DFT results

Compound & Symmetry & System & Theory & Remark & Result \\
\hline
CoAl2Cu & P4/mmm & - & PBEsol+DMFT & - & max. long-lived d moment (PM state) 0.291 Bohr magnetons; largest instantaneous d-shell magnetic moment 1.322 Bohr magnetons; m*/m$_{band}$ 1.499 \\
Ir$_3$Ru & P4/mmm, No. 123 & - & PBEsol+DMFT & - & max. long-lived d moment (PM state) 0.118 Bohr magnetons; largest instantaneous d-shell magnetic moment 1.577 Bohr magnetons; m*/m$_{band}$ 1.055 \\
Ti6Sc2O & P-3m1 & - & PBEsol+DMFT & - & max. long-lived d moment (PM state) 0.178 Bohr magnetons; largest instantaneous d-shell magnetic moment 1.658 Bohr magnetons; m*/m$_{band}$ 1.233 \\
Cu$_2$NiPt & Pmm2, No. 25 & - & PBEsol+DMFT & - & max. long-lived d moment (PM state) 0.348 Bohr magnetons; largest instantaneous d-shell magnetic moment 1.024 Bohr magnetons; m*/m$_{band}$ 1.709 \\
NbVW2 & F-43m & - & PBEsol+DMFT & - & max. long-lived d moment (PM state) 0.194 Bohr magnetons; largest instantaneous d-shell magnetic moment 1.839 Bohr magnetons; m*/m$_{band}$ 1.144 \\
C$_2$Nb$_3$ & P4/mbm, No. 127 & at the lattice parameters of Nb$_3$B$_2$ & PBEsol+DMFT & - & max. long-lived d moment (PM state) 0.064 Bohr magnetons; largest instantaneous d-shell magnetic moment 1.681 Bohr magnetons; m*/m$_{band}$ 1.069 \\
wolframite nickel tungstate & - & +3% (100) biaxial strain & PBEsol+DMFT & not the ground state & max. long-lived d moment (PM state) 1.866 Bohr magnetons; largest instantaneous d-shell magnetic moment 1.906 Bohr magnetons \\
Mg2Cu3S4Te & R3m & -1.5% uniaxial strain along [0001] & PBEsol+DMFT & - & max. long-lived d moment (PM state) 0.039 Bohr magnetons; largest instantaneous d-shell magnetic moment 0.537 Bohr magnetons; m*/m$_{band}$ 1.029 \\
CGaMn$_2$ & P6$_3$/mmc, No. 194 & at the lattice parameters of Mo$_2$GaC & PBEsol+DMFT & - & max. long-lived d moment (PM state) 2.319 Bohr magnetons; largest instantaneous d-shell magnetic moment 2.862 Bohr magnetons \\
AlCo$_2$Ge$_2$ & P$\bar{3}$m1, No. 164 & - & PBEsol+DMFT & - & max. long-lived d moment (PM state) 0.072 Bohr magnetons; largest instantaneous d-shell magnetic moment 1.318 Bohr magnetons; m*/m$_{band}$ 1.242 \\
IrNi$_3$Y$_2$ & R$\bar{3}$m, No. 166 & - & PBEsol+DMFT & - & max. long-lived d moment (PM state) 0.101 Bohr magnetons; largest instantaneous d-shell magnetic moment 1.034 Bohr magnetons; m*/m$_{band}$ 1.327 \\
AuLiNb & Cmme, No. 67 & - & PBEsol+DMFT & - & max. long-lived d moment (PM state) 0.126 Bohr magnetons; largest instantaneous d-shell magnetic moment 1.750 Bohr magnetons; m*/m$_{band}$ 1.082 \\